DFT results

## RaSrCdSb2 (Cmc21), (110) surface, 9.4 Å film
HISS results
electron affinity (EA): 1.96 eV

## monoclinic Li4O5Se (No. 15), (001) facet, film thickness 11.6 Å
TASK results
electron affinity (EA): 1.09 eV

## CsRbCaCl4 (I4mm), (100) surface, 8.0 Å film
DFT-PBEsol results
electron affinity (EA): 1.40 eV

## Cd2Zn3Se5 (R3m), (11-20) surface, 6.1 Å film
DFT-PBEsol results
electron affinity (EA): 3.96 eV

## orthorhombic BaO2Zn (No. 33), (100) facet, film thickness 15.8 Å
r2SCAN+D3(BJ) results
electron affinity (EA): 0.52 eV

## hexagonal BaPPd (No. 194), (11-20) facet, film thickness 8.3 Å
HISS+SOC results
remark: doubtful
electron affinity (EA): 3.04 eV

## orthorhombic CaO2 (No. 33), (010) facet, film thickness 7.2 Å
DFT (r2SCAN) results
electron affinity (EA): 1.27 eV

## monoclinic BiIn2SbTe6 (No. 6), nanosheet, 1-layer-thick film
rVV10 results
remark: doubtful
electron affinity (EA): 4.91 eV